Compound & Space group & Case & Functional & Remark & Surface energy γ [J/m²] \\
\hline
Mn & P4132 & (110) surface & DFT (r2SCAN) & - & 1.84 \\
La$_{7}$YAg$_{8}$O$_{16}$ & P$\bar{1}$ & (1$\bar{2}$1) facet & DFT (r2SCAN) & - & 0.58 \\
rock-salt rubidium fluoride & - & (100) facet & DFT (r2SCAN) & - & 0.19 \\
MoNiP$_{8}$ & P$\bar{3}$1c & (10$\bar{1}$2) facet, spin polarization neglected & DFT (r2SCAN) & - & 1.02 \\
Mg$_{2}$CdTeSe$_{2}$ & Cmc2$_{1}$ & (010) facet & DFT (r2SCAN) & - & 0.40 \\
natisite-type lithium titanosilicate & - & (001) facet & DFT (r2SCAN) & - & 0.64 \\
Pt$_{2}$Ga & Pmma & (012) facet & DFT (r2SCAN) & - & 1.50 \\
ZnSc$_{3}$N$_{2}$ & P6$_{3}$/mmc & (20$\bar{2}$1) facet & DFT (r2SCAN) & perhaps lowered by a distortion & 1.33 \\
Li$_{3}$W$_{2}$N$_{5}$ & I4$_{1}$ & (211) facet & DFT (r2SCAN) & perhaps lowered by a distortion & 1.14 \\
La3Ni4Si4 & Immm & (015) surface, no spin & DFT (r2SCAN) & - & 1.23 \\
GdAuIn & P$\bar{6}$2m & (10$\bar{1}$0) facet & DFT (r2SCAN) & - & 1.25 \\
defect chalcopyrite zinc aluminum selenide & - & (101) facet & DFT (r2SCAN) & - & 0.63 \\
Hf$_{3}$CuN & Cmcm & (001) facet & DFT (r2SCAN) & - & 2.30 \\
Bi$_{3}$AsS$_{3}$ & P2$_{1}$/m & (10$\bar{2}$) facet & r²SCAN+rVV10 & perhaps lowered by a distortion & 0.32 \\
TiGe & Pnma & (110) surface & r²SCAN+rVV10 & - & 1.66 \\
LiMg$_{2}$IO$_{6}$ & R3 & (10$\bar{1}$1) facet & DFT (r2SCAN) & - & 1.04 \\